Sc2RuAl (P4/mmm) / DFT (r2SCAN) / volume per atom 17.6 Å³ per atom
Al5Au3Y2 (Ibam) / DFT (r2SCAN) / volume per atom 19.4 Å³ per atom